First-principles data

[hybrid DFT (HSE06)] monoclinic ZrO2 (P21/c), Al on Zr's site next to interstitial H, charge +1, spin 1/2, about C1 symmetry, nucleus: Al with 6 O at 1.88 to 2.17 Å, part of the defect, 2.95 Å from the atom with the most spin (remark: a lower, rearranged state exists; the isotropic part lacks core polarization): principal ²⁷Al hyperfine coupling of smallest magnitude = -0.34 MHz, intermediate-magnitude principal value of the ²⁷Al hyperfine tensor = -1.84 MHz, largest-magnitude principal component of A(²⁷Al) = -2.13 MHz
[hybrid DFT (HSE06)] ferroelectric lithium niobate, point defect Sc(Nb) (remark: less sure for a partly filled d or f shell; the host's gap is unsure): charge-state transition level (+/2+) referenced to the VBM = 1.15 eV, charge-state transition level (+/2+) under the CBM = 3.98 eV
[hybrid DFT (HSE06)] beta-gallium oxide (C2/m), Ca(Ga)–Ti(Ga), minimum-energy configuration at every charge state (remark: the supercell may bias an open shell's anisotropy; it may have changed its form; not checked against measurements): change in defect formation energy at -2% biaxial strain in the (001) plane for charge state +1, with the Fermi level at the VBM = 454 meV
[hybrid DFT (HSE06)] cubic SrTiO3 (Pm-3m), interstitial Ar, with the pure elements as reservoirs (remark: a lower state may be missing; not checked against measurements): formation energy for EF in the middle of the band gap = 6.62 eV, equilibrium charge state for a mid-gap Fermi level = 2 e, formation energy at the VBM for charge state +2 = 3.29 eV
[r²SCAN+rVV10] B₂H₆ adsorbed on the clean GaAs(110) surface, undissociated, 0.74 molecules/nm²: adsorbate net charge from Bader analysis = 0.01 e, vacuum level shift upon adsorption = -0.22 eV
[r²SCAN+rVV10] F-covered Ge(001)-2×1, reaction H2(g) + F* → H* + HF(g) (exchange with a surface group; the two bonds swap partners) at a surface Ge atom, surface cell area 2.56 nm² (remark: not checked against measurements): adsorption energy of the reactant before it reacts (negative values mean binding) = -0.10 eV, E(separated products) − E(separated reactants) = 0.15 eV, E(adsorbed products) − E(separated reactants), before desorption = -0.40 eV, energy needed to release the adsorbed product into the gas phase = 0.55 eV
[RPBE on r²SCAN geometries] TiTaN₂ (I4₁/amd), point defect Pt(Ta), ordered alloy (remark: not checked against measurements): defect formation energy of dissolved Pt, chemical potentials fixed by bulk Pt and bulk Ta = 4.19 eV
[DFT (LDA)] polar orthorhombic (Pca2_1) HfO₂, Sr on 3.12% of cation sites, compensating O vacancies on 1.56% of O sites, uncompensated O vacancies on 1.56% of O sites, σ = 0, Hf₃₁SrO₆₂ SQS (one configuration), monodomain, direction 1 = longest axis, direction 3 = +P defined from the fluorite structure (remark: not checked against measurements): second-order elastic constant C11 = 401 GPa, second-order elastic constant C22 = 381 GPa, second-order elastic constant C33 = 373 GPa, second-order elastic constant C23 = 130 GPa, second-order elastic constant C13 = 131 GPa, second-order elastic constant C12 = 162 GPa
[HSE06 ΔSCF on r²SCAN+rVV10 geometries] bare anatase-phase TiO₂ (101) substrate, Cl atom (bonded to Ti) of intact adsorbed TiCl4, adsorbed at an areal density of 0.86/nm² (remark: its lab check passed, but had no case like this): Cl 2p3/2 binding energy (referenced to the vacuum level of the adsorbate-free surface, calibrated to one measured line) = 203.46 eV
[PBEsol on HSE06 geometries] hafnon (hafnium silicate), point defect Mn(Hf), charge +2, spin 5/2, about Cs symmetry, nucleus: Hf with 8 O at 2.07 to 2.34 Å, 3.37 Å from the atom with the most spin (remark: hardly checked against measurements for such a metal; the isotropic part lacks core polarization): A_iso(¹⁷⁷Hf) = 2.06 MHz, axial part (A∥ − A_iso)/2 of the ¹⁷⁷Hf hyperfine tensor = 0.27 MHz
[r²SCAN+rVV10] dual cation-doped m-HfO₂ (P21/c) with Al on 6.25% and Gd on 6.25% of cation sites and charge-compensating vacancies on 3.12% of O sites, cell and ions relaxed to zero stress, single Hf₂₈Al₂Gd₂O₆₂ SQS cell: Bader charge of Al (average) = 2.59 e, Bader charge of Hf (average) = 2.71 e, Bader charge of Gd (average) = 2.21 e, Bader charge of O (average) = -1.38 e
[DFT (r2SCAN)] C (carbon) (Fd3̄m), Be(C)–v(C), spin-polarized, total moment 1 μB at charge state -1 and 2 μB at charge state -2 (remark: such values missed their lab check): 0 K emission peak width (FWHM) for capture of a CBM electron by the -1 charge state = 0.18 eV
[hybrid DFT (HSE06)] wurtzite AlN (P63mc), Li on Al's site next to O on N's site, charge +1, spin 1, about Cs symmetry, nucleus: N with 4 Al at 1.88 to 1.90 Å, 2.93 Å from the atom with the most spin, mean of 2 alike: ¹⁴N Fermi contact hyperfine constant = 1.30 MHz, ¹⁴N dipolar HFCC A_dip (A∥ = A_iso + 2A_dip) = 1.19 MHz, ¹⁴N nuclear quadrupole coupling constant = 0.19 MHz, electric field gradient asymmetry parameter = 0.43, Voronoi spin population of the atom = 0.040 electrons, s-projected spin magnetization within the atom's PAW sphere = 0.002 electrons
[HSE06-D3(BJ)//r²SCAN+rVV10 with a CCSD(T) cluster correction] slab of Si(111) whose top-layer atoms are each capped with one H, etch step (*Si)GeCl3 + HF(g) + H2O(g) → *SiH + GeCl3F(g) + H2O(g) (HF breaking the last Ge-Si back bond, with H2O as the proton's relay), 1.15 nm² supercell (remark: not checked against measurements): combined adsorption energy E_ads of both molecules in the pre-reaction complex (negative if favourable) = -0.69 eV, net energy change from isolated reactants to isolated products = 0.43 eV, reaction energy ΔEr (free reactants to adsorbed products, desorption excluded) = -0.09 eV, E_des (both gaseous products together) = 0.52 eV
[optB86b-vdW on r²SCAN geometries] NbN (niobium nitride) (P6̄m2), Li impurity, chemical-potential range limited by precipitation of the pure elements or by vacancies forming spontaneously, without other compounds as competing phases (remark: not checked against measurements): activation energy for interstitial diffusion at equilibrium under Nb-rich conditions, referenced to the most stable site = 5.23 eV, activation energy for interstitial diffusion at equilibrium under N-rich conditions, referenced to the most stable site = 7.90 eV
[DFT (r2SCAN)] MoP (molybdenum phosphide) (P6̄m2), point defect Y(Mo): net Bader charge of yttrium = 1.55 e, local magnetic moment on Y = 0 μ_B, defect relaxation volume = 12.8 Å3, shortest yttrium-phosphorus distance = 2.60 Å, shortest yttrium-molybdenum distance = 3.20 Å